{"compound": "Mo(N(CH3)2) adsorbed on Mo/Si-terminated tetragonal MoSi2(110)", "method": "rev-vdW-DF2", "d_min(Mo_ads-Mo_surf) [Å]": 2.38, "shortest Mo-Si distance (adsorbate Mo, surface Si) [Å]": 2.42, "molybdenum–nitrogen bond length in the adsorbate [Å]": 1.97, "longest C–N bond in the adsorbed species [Å]": 1.46}
{"compound": "baddeleyite-type HfO2", "system": "substitutional La impurity at the Hf site (LaHf), charge +1, spin 1, about C1 symmetry, nucleus: Hf with 7 O at 2.00 to 2.31 Å, 2.11 Å from the atom with the most spin", "method": "DD-PBE0 on HSE06 geometries", "remark": "a lower, rearranged state exists; the isotropic part lacks core polarization", "¹⁷⁷Hf Fermi contact hyperfine interaction [MHz]": -11.4, "¹⁷⁷Hf anisotropic hyperfine parameter b (A∥ = a + 2b) [MHz]": -0.57}
{"compound": "bare α-Al2O3(0001)", "system": "O atom (in C2F3O2; bonded to C, and to Al of the surface) of reacted CF3COOH (split into C2F3O2 (on Al) and H (on O)), coverage 0.73 per nm²", "method": "PBEsol ΔSCF on r2SCAN+rVV10 geometries", "remark": "its lab check passed, but had no case like this; other products may be lower", "O 1s core-level binding energy (CLBE, from the surface's pre-adsorption vacuum level, aligned to one measured peak) [eV]": 537.72, "O 1s BE shift from the substrate signal [eV]": 2.26}
{"compound": "Mg on Ga's site near the interface of amorphous SiO2 on amorphous InGaZnO4 (model 2)", "system": "3.9 Å into the amorphous InGaZnO4 from interface 1", "method": "r²SCAN", "remark": "one site in one model; a metastable level in HSE06; the same calculation in HSE06 missed its lab check", "Fermi level above the amorphous InGaZnO4 VBM at which charge states +1 and 0 have equal formation energy [eV]": 0.55, "Fermi level above the amorphous InGaZnO4 VBM at which charge states 0 and -1 have equal formation energy [eV]": 0.41}
{"compound": "formation of adsorbed 1,3-cyclohexadiene and O* from cyclo[CH(O)CHCH2CH2CHCH]* on Ir(111)", "system": "chd: 1,3-cyclohexadiene", "method": "harmonic transition-state theory on optB88-vdW//rev-vdW-DF2", "remark": "the same calculation in rev-vdW-DF2 missed its lab check on barriers", "lg(k_fwd/s⁻¹) at 200 °C": 3.0, "lg(k_fwd/s⁻¹) at 300 °C": 4.8, "lg(k_fwd/s⁻¹) at 400 °C": 6.1, "base-10 logarithm of the per-site reverse rate constant in s⁻¹ at 300 °C and unit coverages": -0.4}
{"compound": "clean (110) facet of W", "system": "reaction Hf(MeCp)2Me(OMe) → Hf(MeCp)2(OMe)* + Me* (Hf(MeCp)2Me(OMe) = methoxo(methyl)bis(methylcyclopentadienyl)hafnium), supercell area of 1.13 nm²", "method": "r2SCAN+rVV10", "remark": "not checked against measurements", "reaction energy with the products still adsorbed and the surface annealed, referenced to the separated reactants [eV]": -4.38}
{"compound": "aqueous conversion of [Zn(C6H4NO2)(H2O)4]⁺ (octahedral, singlet, ligand bound by 1 carboxyl O and 1 ring N) to [Zn(C6H4NO2)(H2O)3]⁺ (trigonal bipyramidal, singlet, ligand bound by 1 carboxyl O and 1 ring N)", "system": "balanced by liquid water; ligand, in any protonation state: picolinate", "method": "ωB97M-V/SMD//B3LYP-D4 with no outer waters", "remark": "not checked against measurements", "Gibbs energy change under standard-state conditions at 25 °C [kJ mol⁻¹]": 4.1}
{"compound": "the reaction cyclo[CCH2CH2CH(O)CHCH2CH2CH]* → cyclo[CCH(O)CH2CH2CCHCH2CH2]* + H* on Rh(211)", "method": "harmonic transition-state theory on RPBE//rev-vdW-DF2", "lg(k_fwd/s⁻¹) at 200 °C": 10.9, "lg(k_fwd/s⁻¹) at 300 °C": 11.3, "lg(k_fwd/s⁻¹) at 400 °C": 11.5, "base-10 logarithm of the per-site reverse rate constant in s⁻¹ at 300 °C and unit coverages": 13.1}
{"compound": "amorphous In-Ga-Zn oxide (In:Ga:Zn = 4:1:1)", "system": "O atom (bonded to 3 In; to 3 In and 1 Ga without the defect; 2.72 Å from the defect) at an O vacancy holding one H (charge -1; as H on metal; the missing O was bonded to 2 In and 2 Ga; nearest metals Ga at 1.8 Å, Ga at 2.2 Å, In at 2.3 Å, In at 2.3 Å and Ga at 3.4 Å)", "method": "r²SCAN", "remark": "not checked against measurements; a learned potential made the glass; the structure isn't a minimum in HSE06; it may ionize in a larger cell; metals trap two of the electrons, and in HSE06 such forms are almost never as stable as charge +1; without the cell's charged background, about 0.2 eV higher per unit of positive charge; with the core hole its sign may differ", "O 1s XPS binding energy shift (initial-state approximation) referenced to the mean of all O sites in the defect-free film [eV]": 0.34, "defect-induced initial-state shift in the O 1s binding energy of the same atom [eV]": 0.00}
{"compound": "wurtzite AlN with zirconium substituted on 6.25% of cation sites and a compensating cation-vacancy concentration of 2.08% of cation sites", "system": "(0001) film, +2% biaxial strain, one Al44Zr3N48 SQS", "method": "r2SCAN+rVV10", "average Born effective charge of Al perpendicular to the c axis [e]": 2.57, "average Born effective charge of Al along the c axis [e]": 2.77, "average Born effective charge of Zr perpendicular to the c axis [e]": 3.70, "average Born effective charge of Zr along the c axis [e]": 4.32, "average Born effective charge of N perpendicular to the c axis [e]": -2.59, "average Born effective charge of N along the c axis [e]": -2.81}
{"compound": "MoO(NH2)Cl2* → MoOCl2* + NH2* on the Mo/N-terminated β-Mo2N(001) surface", "method": "rev-vdW-DF2", "remark": "this method missed its lab check", "reaction barrier measured from the adsorbed reactant [eV]": 1.25}
{"compound": "low-density a-InGaZnO4 (ρ = 4.75 g/cm³)", "system": "O atom (bonded to 1 In and 2 Ga at 1.85 to 2.16 Å), undefected host, quenched structure no. 3", "method": "r²SCAN", "remark": "such values missed their lab check; a learned potential made the glass", "¹⁷O C_Q [MHz]": 4.94, "quadrupolar asymmetry parameter ηQ": 0.68}
{"compound": "gaseous Al(OEt)3", "system": "name: triethoxoaluminium", "method": "B2GP-PLYP-D3(BJ)//ωB97X-D3(BJ)", "remark": "not checked against measurements", "vertical IP [eV]": 10.00, "adiabatic ionisation potential (AIP) [eV]": 9.42, "adiabatic EA [eV]": 0.08, "vertical electron detachment energy of the anion [eV]": 1.25}
{"compound": "vdW trilayer of WS2 (AbA, bottom), MoS2 (BaB, middle) and WS2 (AbA, top)", "system": "site order bottom to top, uppercase = anion, coherently strained layers", "method": "rev-vdW-DF2", "remark": "not checked against measurements", "lattice parameter a [Å]": 3.168, "interlayer binding energy per van der Waals gap [meV Å⁻²]": 22.80, "potential step (top vacuum minus bottom vacuum) [mV]": 0.0, "2D sheet polarization normal to the plane (positive toward the top) [pC/m]": 0.000}
{"compound": "second transition state in the aqueous cleavage of the Si-O bond of Si(OH)3-OAl(OH)2(H2O) (a cluster model of a silicate of Al) by OH⁻", "system": "3 further explicit waters, etchant at 1 mol/L, associative path; at this point: Si-O breaks", "method": "ωB97M-V/SMD//B3LYP-D4", "Wiberg bond order between the central Si and the leaving O": 0.23, "IAO-derived charge of the silicon center [e]": 1.90, "IAO-derived partial atomic charge on the O being displaced [e]": -0.91}
{"compound": "the reaction Ru(Me-amd)2(CO)2(g) + 8 O3(g) → Ru(s) + 4 CO2(g) + 4 HCN(g) + 2 CO(g) + 7 H2(g) + 8 O2(g)", "system": "Me-amd: N,N'-dimethylacetamidinate", "method": "r2SCAN+rVV10//rev-vdW-DF2", "remark": "this method missed its lab check, putting depositions too far uphill", "ΔE_rxn (electronic) [eV]": -19.45, "ΔrG at 200 °C, pi = 1 bar for every gas [eV]": -31.58, "ΔrG at 300 °C, pi = 1 bar for every gas [eV]": -33.76, "ΔrG at 400 °C, pi = 1 bar for every gas [eV]": -35.92}
{"compound": "F-terminated Si(100)-(2×1) (one F per dimer atom)", "system": "band of the Si-F stretch of F bonded to Si (8 modes per cell), simulation cell of 1.2 nm²", "method": "GGA-PBEsol", "remark": "not checked against measurements; rough, from few k-points", "integrated IR absorption intensity per cell, summed over both in-plane polarisations [km/mol]": 97}
{"compound": "In-Zn-O in the amorphous phase (In:Zn at. ratio 2:1)", "system": "O atom (bonded to 4 In at 2.09 to 2.17 Å), undefected host, quenched structure no. 2", "method": "HSE06 on r2SCAN geometries", "remark": "such values missed their lab check; a learned potential made the glass", "¹⁷O C_Q [MHz]": 0.77}
{"compound": "CHOH adsorbate on molybdenum (110) with ethylbenzene preadsorbed at an areal density of 1.7 nm⁻²", "system": "1.75 nm² cell, PhEt: ethylbenzene", "method": "RPBE//rev-vdW-DF2", "remark": "the same calculation in rev-vdW-DF2 missed its lab check on clean surfaces; the search may have missed a lower arrangement of the layer", "E_form (ref. CH4(g), H2O(g), H2(g)) [eV]": 1.95}
{"compound": "clean (100)-oriented TiN surface", "system": "surface Ti atom (bonded to 5 N, and to 2 C of the adsorbate; 0.1 Å below the adsorbate-free surface's top heavy atom) beside intact adsorbed benzaldehyde, θ = 0.86 nm⁻²", "method": "RPBE ΔSCF on r2SCAN+rVV10 geometries", "remark": "its lab check passed, but had no case like this", "Ti 2p3/2 BE shift from the substrate signal [eV]": 0.14}
{"compound": "In-Zn-O in the amorphous phase (In:Zn at. ratio 1:5)", "system": "O atom (bonded to 1 In and 3 Zn; 2.96 Å from the defect) (the lower in shift of 2 such) at an O vacancy holding one H (charge +1; as H on metal; the missing O was bonded to 4 Zn; nearest metals Zn at 1.9 Å, Zn at 2.0 Å, Zn at 2.0 Å, Zn at 2.8 Å and Zn at 3.1 Å)", "method": "r²SCAN", "remark": "not checked against measurements; a learned potential made the glass; without the cell's charged background, about 0.2 eV higher per unit of positive charge; with the core hole its sign may differ", "O 1s XPS binding energy shift (initial-state approximation) referenced to the mean of all O sites in the defect-free film [eV]": 0.08, "defect-induced initial-state shift in the O 1s binding energy of the same atom [eV]": -0.08}
{"compound": "Rh_Ta substitutional defect in amorphous TaC", "system": "averaged over the different sites", "method": "r²SCAN", "remark": "a learned potential made the glass", "net Bader charge of Rh [e]": -0.14, "volume of the Bader basin of Rh [Å^3]": 16.8, "magnetic moment on Rh [μ_B]": 0.0, "dNN of Rh [Å]": 2.09}
{"compound": "NiSi2 (nickel silicide)", "space_group": "Fm-3m", "system": "random distribution of interstitial hydrogen, c = 2.9/100 per lattice site", "method": "GGA-PBEsol", "typical spacing from one hydrogen atom to the closest other hydrogen atom [Å]": 4.38, "typical shortest H–Ni distance for each H atom [Å]": 2.71, "typical shortest H–Si distance for each H atom [Å]": 2.21, "typical spacing from one nickel atom to the closest other nickel atom [Å]": 3.77, "typical shortest Ni–Si distance for each Ni atom [Å]": 2.32, "typical spacing from one silicon atom to the closest other silicon atom [Å]": 2.67}
{"compound": "amorphous 2:1:1 indium-gallium-zinc oxide", "system": "O atom (bonded to 2 In, 1 Ga and 1 Zn at 1.99 to 2.29 Å), undefected host, quenched structure no. 2", "method": "r2SCAN with semicore states", "remark": "such values missed their lab check; a learned potential made the glass", "¹⁷O C_Q [MHz]": 2.58}
{"compound": "YMgZn", "space_group": "P-62m", "system": "r2SCAN structure", "method": "LAK + Boltzmann transport with a constant mean free path", "remark": "the same calculation in r2SCAN missed its lab check; so anisotropic that a polycrystal's value can lie far from the mean", "effective carrier density derived from the magnitude of the averaged Hall coefficient at 295 K [×10²² cm⁻³]": 1.90, "Hall mobility at 295 K normalized to a 1 nm mean free path [cm²/(V s)]": 2.02}
{"compound": "gas-phase reaction CrO2Et2 → CrO2HEt + C2H4", "method": "ωB97M-V", "remark": "not checked against measurements", "one-step activation enthalpy at 298 K [kJ mol⁻¹]": 134.1, "GTS − G_reactants at 298 K and 1 bar, single step [kJ mol⁻¹]": 135, "GTS − G_reactants at 500 K and 1 bar, single step [kJ mol⁻¹]": 134, "GTS − G_reactants at 700 K and 1 bar, single step [kJ mol⁻¹]": 134, "ΔS^‡ for one step at 298 K, 1 bar [J/(mol K)]": -2}
{"compound": "solid Sc(C5HMe4)2(allyl) (C5HMe4 has SMILES Cc1c(C)c(C)[cH-]c1C)", "system": "4 formula units per primitive cell of the P21/c molecular crystal", "method": "r2SCAN+rVV10//rev-vdW-DF2", "remark": "the same calculation in rev-vdW-DF2 missed its lab check on differences between like compounds", "ΔE_sub (static, no vibrations) [kJ mol⁻¹]": 132.3, "enthalpy of sublimation at 298 K, estimated as the static sublimation energy minus 2RT [kJ mol⁻¹]": 127.4}
{"compound": "Rh_Ru substitutional defect in amorphous Ru50Zr50", "system": "averaged over the different sites", "method": "RPBE on r2SCAN geometries", "remark": "not checked against measurements; a learned potential made the glass", "substitutional energy with respect to bulk rhodium and bulk ruthenium [eV]": -0.73}
{"compound": "R-type MoS2 homobilayer with AbA BcB stacking", "system": "4 GPa out-of-plane compression, bottom-to-top site notation, anions capitalized", "method": "HSE06 on r2SCAN+rVV10 geometries", "remark": "not checked against measurements", "VB splitting at K (top two bands) [meV]": 112, "mean on-site electrostatic potential of the top layer with respect to that of the bottom layer [mV]": -97.3}
{"compound": "amorphous 4:2:3 indium-gallium-zinc oxide", "system": "O atom (neighbours Zn at 2.02 Å (which has 5 O), In at 2.09 Å (4 O), In at 2.32 Å (5 O), In at 2.33 Å (5 O); 2.53 Å from the defect) at an O vacancy (charge +2; the missing O was bonded to 1 In, 1 Ga and 1 Zn; nearest metals Zn at 2.1 Å, Ga at 2.4 Å, In at 2.5 Å, In at 3.0 Å and Zn at 3.0 Å)", "method": "r2SCAN with half a core hole", "remark": "such values missed their lab check; a learned potential made the glass", "ΔE_onset (O K-edge XAS, relative to the same atom without the defect) [eV]": -0.77, "O K-edge absorption centroid shift relative to the same atom without the defect [eV]": -0.27}
{"compound": "gaseous OsS3", "system": "name: osmium trisulfide", "method": "ωB97M-V//ωB97X-D3(BJ)", "remark": "not checked against measurements", "vertical IP [eV]": 9.66, "adiabatic ionisation potential (AIP) [eV]": 9.44, "vertical electron affinity [eV]": 2.57, "adiabatic EA [eV]": 2.71, "vertical electron detachment energy of the anion [eV]": 2.83}
{"compound": "substitutional magnesium (Mg_Ga) near the interface in an amorphous Al2O3-on-InGaZnO4 stack, both layers amorphous", "system": "in the amorphous InGaZnO4, 2.3 Å away from interface 1", "method": "TASK", "remark": "one site in one model; a metastable level in HSE06; the glass itself may hold the carrier; includes a wider rearrangement of the stack; the same calculation in HSE06 missed its lab check", "Fermi level above the amorphous InGaZnO4 VBM at which charge states +1 and 0 have equal formation energy [eV]": 0.68}